Simulation summary

[a fit to the RPA's screening (on r2SCAN's bands)] lead indium tantalate (Pb2InTaO6) in Fm-3m, no. 225: inverse screening length = 1.38 Å⁻¹
[a fit to the RPA's screening (on r2SCAN's bands)] wurtzite-derived Mg2PN3: inverse screening length = 1.40 Å⁻¹
[a fit to the RPA's screening (on r2SCAN's bands)] B4 magnesium sulfide: inverse screening length = 1.19 Å⁻¹
[a fit to the RPA's screening (on r2SCAN's bands)] Ba2SiP4 in I-42d: inverse screening length = 1.22 Å⁻¹
[a fit to the RPA's screening (on r2SCAN's bands)] Al3 Cd1 P3 Se1 in P3m1, no. 156: inverse screening length = 1.21 Å⁻¹
[a fit to the RPA's screening (on r2SCAN's bands)] Ca3SbCl9 in Pm-3m: inverse screening length = 1.26 Å⁻¹
[a fit to the RPA's screening (on r2SCAN's bands)] Bi1 Hf2 Na1 O6 in Pmc21, no. 26: inverse screening length = 1.38 Å⁻¹
[a fit to the RPA's screening (on r2SCAN's bands)] CaC2 in I4/mmm: inverse screening length = 1.35 Å⁻¹
[a fit to the RPA's screening (on r2SCAN's bands)] Cl3 In1 K2 in Cmmm, no. 65: inverse screening length = 1.25 Å⁻¹
[a fit to the RPA's screening (on r2SCAN's bands)] ordered Cd0.5Zn0.5S in I-42d, no. 122: inverse screening length = 1.25 Å⁻¹
[a fit to the RPA's screening (on r2SCAN's bands)] F6 Li1 Rb2 Y1 in Fm-3m, no. 225: inverse screening length = 1.43 Å⁻¹
[a fit to the RPA's screening (on r2SCAN's bands)] Al1 Br2 Li1 Se1 in Cc, no. 9: inverse screening length = 1.16 Å⁻¹